DFT results

hafnium carbide (HfC) [Fm-3m], V_Hf–B complex, B next to 4 C, host C displaced off the lattice sites, including the vacancy's formation, B taken from α-rhombohedral B, removed Hf referred to the pure element by r2SCAN (remark: not checked against measurements) -> solution energy (without zero-point energy) 7.20 eV
Ta5N6 [P6_3/mcm], In_Ta, the lowest of the inequivalent sites by PBEsol on r²SCAN geometries (remark: not checked against measurements) -> solution energy (against bulk In and bulk Ta) 3.64 eV